Task: estimate the a mean-field microkinetic model on optB88-vdW//rev-vdW-DF2 (worse than guessing on published processes) result for the thermal ALD process for TaSi2 with TaI5 as the first precursor and Si2H6 as the second reactant on Si-terminated TaSi2(10-12) (doses: 10 Pa for 2 s then 100 Pa for 10 s, with 5 s purges) (remark: this model missed its lab check; growth from the precursor alone may be false; saturation is unsure, as dense layers rebuild the surface; no growth of TaSi2; that may be false, as this functional puts deposition too far uphill; the outcome rests on a by-product's vapour pressure, which is very unsure).
Answer: net per-cycle Si growth at 200 °C 0.12 atoms/nm² and net per-cycle Ta growth at 200 °C 0.060 atoms/nm²

Q: What does a mean-field microkinetic model on RPBE//rev-vdW-DF2 (worse than guessing on published processes) give for thermal ALD of TiSi on Si-terminated TiSi(210) (axes b < c < a) from TiCl4, then Si2Cl6, then H2 (doses: 10 Pa for 2 s then 100 Pa for 10 s then 100 Pa for 10 s, with 5 s purges) (remark: this model missed its lab check; no growth of TiSi; that may be false, as this functional puts deposition too far uphill)?
A: The net per-cycle Si growth at 100 °C is 0.00 atoms/nm², the net per-cycle Ti growth at 100 °C is 0.00 atoms/nm², the net per-cycle Si growth at 200 °C is 0.00 atoms/nm², the net per-cycle Ti growth at 200 °C is 0.00 atoms/nm², the net per-cycle Si growth at 300 °C is 0.00 atoms/nm² and the net per-cycle Ti growth at 300 °C is 0.00 atoms/nm².

Task: estimate the a mean-field microkinetic model on optB88-vdW//rev-vdW-DF2 (worse than guessing on published processes) result for thermal TiSi2 ALD (first pulse: Ti(CH3CH(CH3)O)4, second pulse: SiH3N(CH3)2, substrate: Si-terminated TiSi2(111), Strukturbericht C54) (doses: 10 Pa for 2 s then 100 Pa for 10 s, with 5 s purges) (remark: this model missed its lab check; the model has no sink for the precursor's carbon, so any that stays limits growth; saturation is unsure, as dense layers rebuild the surface; no growth of TiSi2, with solid SiC favoured; that may be false, as this functional puts deposition too far uphill).
Answer: net per-cycle Si growth at 100 °C 0.00 atoms/nm², net per-cycle Ti growth at 100 °C 0.00 atoms/nm², net per-cycle Si growth at 200 °C 0.00 atoms/nm², net per-cycle Ti growth at 200 °C 0.00 atoms/nm², net per-cycle Si growth at 300 °C 0.00 atoms/nm² and net per-cycle Ti growth at 300 °C 0.00 atoms/nm²

Q: What does a mean-field microkinetic model on optB88-vdW//rev-vdW-DF2 (worse than guessing on published processes) give for thermal ABC-type ALD of WSi2 (A = WCl6, B = SiCl4, C = H2) on Si-terminated tetragonal WSi2(112) (doses: 10 Pa for 2 s then 100 Pa for 10 s then 100 Pa for 10 s, with 5 s purges) (remark: this model missed its lab check; some by-products' volatility is assumed; saturation is unsure, as dense layers rebuild the surface; no growth of WSi2; that may be false, as this functional puts deposition too far uphill)?
A: The net per-cycle Si growth at 300 °C is -0.0075 atoms/nm² and the net per-cycle W growth at 300 °C is 0.00 atoms/nm².